PET-MAD-S 1.6 (machine-learned potential) run on NbTe4W (P-6m2, no. 187), neutral lithium interstitial, vs. pure elements, 24 atoms/cell (remark: doubtful: it includes the strain energy of another functional's geometry) finished: defect formation enthalpy ΔHf = -0.99 eV
MS2 run on Pt5S4Se6 (P1, no. 1), neutral vacancy on the platinum sublattice (site 1 of 5), vs. pure elements, 30 atoms/cell (remark: doubtful: it includes the strain energy of another functional's geometry) finished: defect formation enthalpy ΔHf = 3.13 eV
PET-MAD-S 1.6 (machine-learned potential) run on BiSbSnTe4 (R3m, no. 160), neutral vacancy on the tellurium sublattice (next to 3 Bi), vs. pure elements, 28 atoms/cell (remark: doubtful: it includes the strain energy of another functional's geometry) finished: defect formation enthalpy ΔHf = 1.51 eV
PBEsol run on GeSi7Sn4 (Pm, no. 6), neutral hydrogen interstitial, vs. pure elements, 24 atoms/cell finished: defect formation enthalpy ΔHf = 1.03 eV
revPBE+D3(BJ) run on trigonal Se, neutral lithium interstitial, vs. pure elements, 27 atoms/cell (remark: doubtful: it includes the strain energy of another functional's geometry) finished: defect formation enthalpy ΔHf = -0.66 eV
MACE-MPA-0+D3(BJ) (machine-learned potential) run on Sb2TeSe (P3m1), neutral Sb vacancy (site 1 of 6), 36-atom cell, from the pure elements finished: defect formation enthalpy ΔHf = 0.82 eV
PBEsol run on SiO2 (Ima2), neutral Si vacancy, 36-atom cell, Si-rich finished: defect formation enthalpy ΔHf = 16.36 eV
r2SCAN run on GeN4Si2 (P21/m, no. 11), neutral vacancy on the silicon sublattice (site 2 of 2), vs. pure elements, 42 atoms/cell (remark: doubtful: it includes the strain energy of another functional's geometry) finished: defect formation enthalpy ΔHf = 12.03 eV
PBE run on GeSe4Tl2Zn (I-42m, no. 121), neutral vacancy on the germanium sublattice, vs. pure elements, 32 atoms/cell (remark: doubtful: it includes the strain energy of another functional's geometry) finished: defect formation enthalpy ΔHf = 3.92 eV
PBE run on Hf2O5Rb2 (P4/mmm, no. 123), neutral vacancy on the oxygen sublattice (6-fold site), vs. pure elements, 36 atoms/cell finished: defect formation enthalpy ΔHf = 6.34 eV
PBEsol run on K3Ta2NbO9 (P4/mmm), neutral Nb-on-Ta antisite, 30-atom cell, from the pure elements finished: defect formation enthalpy ΔHf = 0.61 eV
r2SCAN run on In2Bi (P-6m2), neutral In vacancy (11-fold site), 27-atom cell, Bi-rich (remark: doubtful: it includes the strain energy of another functional's geometry) finished: defect formation enthalpy ΔHf = 0.38 eV
PET-OMAD-S (machine-learned potential) run on Hf3Zr2N5 (Immm), neutral Zr-on-Hf antisite (site 2 of 2), 30-atom cell, from the pure elements finished: defect formation enthalpy ΔHf = -0.13 eV
MACE-MPA-0 (machine-learned potential) run on N2NbTa (P-6m2, no. 187), neutral vacancy on the niobium sublattice, vs. pure elements, 36 atoms/cell finished: defect formation enthalpy ΔHf = 2.18 eV
PBE run on Si2CGe (P3m1), neutral Ge vacancy (site 3 of 3), 36-atom cell, from the pure elements (remark: doubtful) finished: defect formation enthalpy ΔHf = -1.31 eV
MACE-MPA-0 (machine-learned potential) run on ScGeBiTe4, neutral Ge-on-Te antisite (next to 3 Bi and 3 Ge) in a sheet, 28-atom cell, from the pure elements finished: defect formation enthalpy ΔHf = 1.27 eV